Compound; Case; Method; Remark; Net Co growth per cycle (100 °C) [atoms/nm²]; Net Si growth per cycle (100 °C) [atoms/nm²]
thermal ALD cycle Co2(CO)8 → purge → SiCl4 → purge → H2 → purge for CoSi2 on the Co/Si-terminated (110) surface of CoSi2; doses: 10 Pa for 2 s then 100 Pa for 10 s then 100 Pa for 10 s, with 5 s purges; a mean-field microkinetic model on optB88-vdW//rev-vdW-DF2 (worse than guessing on published processes); "this model missed its lab check; growth from the precursor alone may be false; the model has no sink for the precursor's carbon, so any that stays limits growth; no growth of CoSi2; that may be false, as this functional puts deposition too far uphill"; 0.0092; 0.00